| Compound | Method | Remark | log10(k∞/s⁻¹) at 200 °C | log10(k∞/s⁻¹) at 300 °C | log10(k∞/s⁻¹) at 400 °C |
|---|---|---|---|---|---|
| gas-phase reaction WO2(OtBu)2 → WO2(OH)(OtBu) + Me2C=CH2 | transition-state theory on CCSD(T)//ωB97M-V | not checked against measurements | -7.1 | -3.4 | -0.8 |
| gas-phase reaction CrO2(OiPr)2 → CrO2H(OiPr) + Me2CO | transition-state theory on CCSD(T)//PBE0-D3(BJ) | not checked against measurements | -6.3 | -2.8 | -0.3 |
| gas-phase reaction La(NEtMe)3 → LaH(NEtMe)2 + MeN=CHMe | transition-state theory on CCSD(T)//PBE0-D3(BJ) | not checked against measurements; the saddle lies below the separated products | 0.9 | 4.3 | 6.1 |
| gas-phase reaction CoHF → Co + HF | transition-state theory on ωB97M-V//PBE0-D3(BJ) | not checked against measurements | -12.2 | -7.6 | -4.4 |
| the gas-phase reaction Al(NEtMe)3 → Al(NHMe)(NEtMe)2 + C2H4 | transition-state theory on ωB97M-V//PBE0-D3(BJ) | not checked against measurements | -18.1 | -12.6 | -8.7 |
| gas-phase reaction InH2(NCO) → InH + HNCO | transition-state theory on r2SCAN-D4//PBE0-D3(BJ) | not checked against measurements | -6.2 | -2.7 | -0.3 |
| gas-phase reaction SbH2(iPr) → SbH + C3H8 | transition-state theory on r2SCAN-D4//PBE0-D3(BJ) | not checked against measurements; the products need a change of spin | -4.8 | -1.6 | 0.6 |
| gas-phase reaction PbEt4 → PbHEt3 + C2H4 | transition-state theory on ωB97M(2)//ωB97M-V | not checked against measurements | -20.0 | -14.2 | -10.2 |